N12 run on SrAg2RhF8 in P2/m, neutral Ag vacancy, 36-atom supercell finished: D(E) averaged from about 0.4 eV below to about 0.4 eV above EF = 0.585 states/eV per atom, spin polarisation in the vicinity of the Fermi level = -23.53 %, net magnetic moment of the simulation cell (spin only) = 2.565 μB, highest spin moment of any atom = 0.468 μB
rVV10 run on SrBiAs in Cmcm, neutral As antisite on the Bi site, 30-atom supercell (remark: doubtful: the cells may differ in a second way, such as a distortion that only some of them made, so their differences needn't come from the stated change) finished: D(E) averaged from about 0.4 eV below to about 0.4 eV above EF = 0.372 states/eV per atom
PET-MAD-S 1.6 (machine-learned potential) run on Zr6PdSe2 in P-62m finished: V/N = 20.1 Å³/atom
mBJ run on ZrO2 in Pnma finished: median photon energy of the optical transitions = 9.305 eV
optPBE-vdW run on Mg3Y3PtGa2 in P31m finished: D(E) averaged from about 0.4 eV below to about 0.4 eV above EF = 0.742 states/eV per atom
HSE06+D3 run on BiSb5Se4S2Te3 in P1 finished: mixing energy relative to Bi6Se4S2Te3 and Sb6Se4S2Te3 in the P-1 structure = -0.102 meV/atom
HSE06 hybrid DFT run on SrNiTeO6 in P312, neutral interstitial Ar atom, 27-atom supercell finished: theoretical largest Eg near the Fermi energy = 2.526 eV, theoretical energy of the lowest unoccupied state relative to the highest occupied state = 2.526 eV
r2SCAN meta-GGA run on MnNiCu2 in I4/mmm, Fe substituting for Mn, 1 in 9 finished: lattice parameter a = 3.537 Å, c = 7.515 Å, average distance from the impurity site to the 12 nearest atoms = 2.533 Å, ΔV/V (per-atom volumes) = -0.410 %
r2SCAN meta-GGA run on Mg3Ir2RhGa3 in P-62m, (10-10) surface plane, d_slab = 12.6 Å finished: average nearest-neighbor distance = 2.580 Å, film thickness measured between the outermost atomic centers = 11.19 Å, shortest nearest-neighbor distance = 2.471 Å
DFT (PBEsol) run on CaRh2GaSi in P4/nmm finished: formation energy per atom = -0.88 eV per atom
DFT (PBEsol) run on Ba2AuP in R-3m finished: G_Hill = 14.80 GPa, Hill Young's modulus EH = 38.07 GPa, elastic stiffness coefficient c11 = 52.69 GPa, elastic stiffness coefficient c12 = 17.43 GPa, elastic stiffness coefficient c13 = 23.98 GPa
r2SCAN+D3(BJ) run on Hf2PtS3Se3 in Cm, sheet, 1 layer finished: directional harmonic mean hole mass ⟨1/mh*⟩⁻¹ = 0.291 m₀
rev-vdW-DF2 run on ZnHg2Se3 in P1 finished: V/N = 24.6 Å³/atom
optPBE-vdW run on Pd9AgSn2 in P4/mmm, neutral Sn vacancy, 24-atom supercell, referenced to the pure elements (remark: doubtful: it includes the strain energy of another functional's geometry) finished: formation energy E_f = 2.81 eV
HSEsol run on δ-MoN in P6_3mc, Cr replacing Mo (site 1 of 2), 1 in every 16 substituted finished: D(E) averaged from about 0.4 eV below to about 0.4 eV above EF = 0.267 states/eV per atom
DFT (PBEsol) run on IrRh3Cu3 in P6_3/m, (0001) surface plane, d_slab = 6.5 Å finished: theoretical bandgap energy = 0.00 eV
BLYP run on Zr3CP in Cmcm, (100) surface plane, d_slab = 5.2 Å finished: D(E) averaged from about 0.2 eV below to about 0.2 eV above EF = 0.774 states/eV per atom
r2SCAN meta-GGA run on TaNb2Mo3 in P4/mmm, Ti replacing Nb, 1 in every 8 substituted finished: D(E) averaged from about 0.4 eV below to about 0.4 eV above EF = 0.800 states/eV per atom
HSE06 hybrid DFT run on MgAg2SiTe4 in I-42m, (100) surface plane, d_slab = 9.4 Å (remark: doubtful: the cells may differ in a second way, such as a distortion that only some of them made, so their differences needn't come from the stated change) finished: electron affinity (EA) = 4.35 eV
HSE06 hybrid DFT run on NaZr2VF11 in C2/m, Ta substituting for V, 1 in 4 finished: theoretical largest Eg near the Fermi energy = 1.814 eV, theoretical energy of the lowest unoccupied state relative to the highest occupied state = 1.124 eV, net magnetic moment of the simulation cell (spin only) = 6 μB, highest spin moment of any atom = 2.457 μB
HSE06 hybrid DFT run on CdHg3Se4 in I-42m, In substituting for Cd, 1 in 4 (remark: doubtful: it includes the strain energy of another functional's geometry) finished: energy of substitution = 0.39 eV
optB88-vdW run on Ti2MoNi in P4/mmm, (110) surface plane, d_slab = 6.6 Å (remark: doubtful: it includes the strain energy of another functional's geometry) finished: γ_surf = 2.40 J/m^2
DFT-LDA run on L12 Pt3Pb in Pm-3m finished: theoretical bandgap energy = 0.00 eV
r2SCAN+SOC run on HfZrTiTe6 in P3m1, neutral Hf vacancy, 36-atom cell, from the pure elements (remark: doubtful: it includes the strain energy of another functional's geometry) finished: formation energy E_f = 4.63 eV
vdW-DF-cx run on ordered In0.8Ga0.2Te in Immm, (010) surface plane, d_slab = 12.3 Å (remark: doubtful) finished: D(E) averaged from about 0.2 eV below to about 0.2 eV above EF = 0.326 states/eV per atom
r2SCAN meta-GGA run on Pd7InSb2 in I4/mmm, (100) surface, 8.0 Å film finished: average nearest-neighbor distance = 2.648 Å, film thickness measured between the outermost atomic centers = 6.229 Å, shortest nearest-neighbor distance = 2.561 Å
DFT (PBEsol) run on Al2SiO5 in Pnnm, Hg replacing Al (5-fold site), 1 in every 8 substituted finished: net magnetic moment of the simulation cell (spin only) = 1 μB, highest spin moment of any atom = 0.268 μB
optB88-vdW run on NbWGe2Si2 in C2/m finished: D(E) averaged from about 0.2 eV below to about 0.2 eV above EF = 0.261 states/eV per atom
PET-MAD-S 1.6 (machine-learned potential) run on TiWMoAl9 in Fmm2, Zn substituting for Al (next to 8 Al, 1 Mo, 1 Ti and 2 W), 1 in 27 finished: energy of substitution = 0.19 eV
rVV10 run on CdHg2Zn5S8 in P3m1, Sb replacing S (site 5 of 8), 1 in every 24 substituted (remark: doubtful: it includes the strain energy of another functional's geometry) finished: energy of substitution = 2.84 eV
r2SCAN meta-GGA run on Ba2LaRuO6 in P-1, Mg replacing La, 1 in every 4 substituted (remark: not the ground state; doubtful: differences from other cells or methods may come from unequal k-meshes, smearings or other settings) finished: highest spin moment of any atom = 1.738 μB
HSE06 hybrid DFT run on Cu2CdSiS3Se in Cm, As substituting for S (site 1 of 2), 1 in 12 finished: energy of substitution = 2.13 eV